Calculated properties

crystal; symmetry; system; method; calculated bandgap [eV]
CaPb(BO3)2; R-3, no. 148; -; HSE06; 3.6
Hg2ZnS3; Cmc21; -; HSE06; 1.3
V2SiTe4; P-1, no. 2; -; HSE06; 1.3
BaSc2Se4; Pnma, no. 62; -; HSE06; 1.8
Ba4W3O12; R-3m, no. 166; -; r2SCAN+rVV10; 0.0
CsTa6Si6N15; P-62m, no. 189; -; r2SCAN; 0.0
K2OsO4; I4/mmm, no. 139; ISPIN = 1; r2SCAN; 0.0
ordered GeTe0.5S0.5; P21/c, no. 14; -; r2SCAN+rVV10; 0.8
MgZn2TeSe2; Cmc21, no. 36; -; HSE06; 2.8
Mg2SnSe4; Cmmm; -; HSE06; 1.1
Zn7TlInGe7As16; P1, no. 1; -; HSE06; 0.7
orthorhombic perovskite LaInO3; -; -; G0W0 with spin-orbit coupling; 4.7